Computed values

IInO8Sc2 in #65 by r2SCAN meta-GGA => conduction-band density-of-states effective mass 0.69 m_e, effective density of states in the conduction band at room temperature 1.4e+19 cm^-3, energy separation between the two lowest conduction bands 2.78 eV, effective mass of a hole (m*h) 2.0 m_e, hole density-of-states effective mass 1.9 m_e, 300 K effective density of valence-band states NV 6.7e+19 cm^-3
shandite-type In2Ni3S2 by r2SCAN meta-GGA => Ni 3d contribution to N(EF) in states per eV per Ni atom 0.56, In 5s contribution to N(EF) in states per eV per In atom 0.17, In 5p contribution to N(EF) in states per eV per In atom 0.12, S 3p contribution to N(EF) in states per eV per S atom 0.28
Bi3MnSe6 in #146 by r2SCAN+rVV10 => volume per atom 27.9 Å^3/atom
CaLaPd2Ga2 in P-3m1 by r2SCAN meta-GGA => minimum Pd–Ga interatomic distance 2.56 Å, minimum Ca–Ga interatomic distance 3.15 Å, minimum La–Pd interatomic distance 3.25 Å
Rb4P2S6·6H2O in #14 by r2SCAN meta-GGA => E_hull 6 meV/atom, cohesive energy (E_coh) 3.50 eV per atom, mass density 2.41 g/cm^3
AmCsTe3Zn in #63 by HSE06 hybrid DFT => theoretical min. direct gap 0.78 eV
C4ZnZr6 in #63 by r2SCAN meta-GGA => unscreened free-electron (Drude) plasma energy 2.61 eV, minimum unscreened plasma energy over polarizations 1.82 eV, lowest plasmon energy ħω_pl 18.78 eV, solar absorptance at zero transmittance 52 %, T_vis of a 10 nm film 32 %, spectral width of the hyperbolic regime 0.00 eV
PdZn3Al12 in P4/mmm by r2SCAN meta-GGA => real relative permittivity (n² − k²) at 633 nm -31, optical dielectric constant (imaginary part, 633 nm) 32
Ag2BaEuF2S2 in #99 by r2SCAN meta-GGA => volume per atom 19.7 Å^3/atom
B6Ba2O13Zn2 in #2 by r2SCAN meta-GGA => 44 component of the elastic stiffness tensor in Voigt notation 15.6 GPa, 55 component of the elastic stiffness tensor in Voigt notation 16.3 GPa, 66 component of the elastic stiffness tensor in Voigt notation 52.3 GPa, 14 component of the elastic stiffness tensor in Voigt notation 6.7 GPa, 15 component of the elastic stiffness tensor in Voigt notation 14.8 GPa, 16 component of the elastic stiffness tensor in Voigt notation 14.3 GPa
Nb6RhW in #139 by r2SCAN meta-GGA => modulus of rigidity (G) 75.0 GPa, elastic modulus (E) 201 GPa, Poisson's ratio 0.34, mass density 10.2 g/cm^3, inverse volume compressibility 206 GPa, Ranganathan–Ostoja-Starzewski anisotropy index 0.10
AgPt6Rh in #123 by r2SCAN meta-GGA => electric field gradient Vzz at Rh -1.57 ×10²¹ V/m², rhodium electric field gradient (EFG) asymmetry parameter 0.00, electric field gradient Vzz at Ag 1.63 ×10²¹ V/m², silver electric field gradient (EFG) asymmetry parameter 0.00